Formula, Symmetry, System, Method, Remark, Result, experiment
Mg2PI, "R-3m, rhombohedral", -, r2SCAN, -, ΔEf -0.90 eV atom⁻¹, -
Li3Pt2Bi2, "Pmn21, orthorhombic", -, r²SCAN+rVV10, -, planar-surface αs 37 %; middle principal plasma frequency normalised by the highest 0.93, -
LiMg2Ni2Sb2, "R3m, rhombohedral", -, r2SCAN, -, cell volume per atom 18.3 Å³/atom, -
Ba2TiS4, "Pnma, orthorhombic", -, r²SCAN+rVV10, without LO-TO splitting, highest-frequency Γ mode without LO–TO splitting 494 cm-1, -
RbCaIrH6, F-43m, -, PBEsol, -, ΔEf -0.49 eV atom⁻¹, -
rock-salt InTe, -, -, isotropic Eliashberg theory in PBEsol, -, superconducting critical temperature Tc from the isotropic Eliashberg equations 1.7 K, "superconducting temperature = 3.5 K (NaCl type, high-pressure phase, approximate)"
ScI3, "P63/mcm, hexagonal", -, r²SCAN+rVV10, -, magnetization M 0.00 Bohr magnetons per atom, -
SrTeO3, "Pnma, orthorhombic", temperature: 300, "Boltzmann equation in PET-MAD, on a structure that the potential relaxed and DFT didn't", -, "relative coherence contribution to the lattice thermal conductivity at 300 K (BTE, machine-learned potential) 8 %; 4-phonon scattering normalised by total scattering for heat-transporting modes at 300 K (phonon Boltzmann equation, MLFF) 7 %; κ-weighted median phonon MFP (MLIP, BTE, 300 K) 15.5 nm", -